Computed values

r2SCAN predicts that In4SbPBi2 in I-4 has a lattice constant a of 6.496 angstrom, a c lattice constant of 12.91 angstrom, a density ρ of 6.278 g/cm^3 and a mean distance to the closest neighbouring atom of 2.704 angstrom.